[DFT-PBEsol] Bi2La2NiPd (P-6m2, No. 187), on the lattice of La2PdNiSb2: density of states within about 0.2 eV of the Fermi level = 0.596 states/eV per atom
[GW (G0W0 from PBE)] CrRu3 (Pm-3m, No. 221): density of states within about 0.2 eV of the Fermi level = 0.904 states/eV per atom, mean Fermi velocity = 4.383 10⁵ m/s